Computed values

Task: estimate the PBEsol on HSE06 geometries result for a Cr interstitial defect paired with a substitutional C dopant in diamond cubic silicon (space group Fd$\bar{3}$m) (charge 0, spin 2, about Cs symmetry, nucleus: Si with 4 Si at 2.31 to 2.39 Å and 1 Cr at 2.57 Å, 2.57 Å from the atom with the most spin).
Answer: net spin on the atom (in its Voronoi cell) 0.043 electrons

Task: estimate the HSE06 result for the Si vacancy paired with Mg at the Si position in 4H-silicon carbide (4H polytype, charge +1, spin 3/2, on the quasi-cubic site of Si and the quasi-cubic site of Si, about C1 symmetry, nucleus: Si with 4 C at 1.84 to 1.89 Å, 1.84 Å from the atom with the most spin) (remark: a state with opposed spins is lower; the ground state is unsure).
Answer: net spin on the atom (in its Voronoi cell) 0.009 electrons, net s spin on the atom (in its PAW sphere) -0.004 electrons, net p spin on the atom (in its PAW sphere) -0.008 electrons and net d spin on the atom (in its PAW sphere) 0.011 electrons